1. Al4GeSb2Te (space group I-42m), Si substitutional on Al (SiAl): the study of a defect in HSE06 (with r2SCAN+rVV10's lattice and size correction) Si's donor level below the conduction-band bottom, by HSE06 0.38 eV, defect's acceptor level by HSE06, above the valence-band top 1.24 eV, defect's deepest level by HSE06, from the nearer band edge 0.38 eV
2. AgZn2AlTe4 (space group I-42m), Si on Al's site: the study of a defect in HSE06 (with r2SCAN+rVV10's lattice and size correction) Si's donor level below the conduction-band bottom, by HSE06 0.46 eV, defect's acceptor level by HSE06, above the valence-band top 1.62 eV, defect's deepest level by HSE06, from the nearer band edge 0.46 eV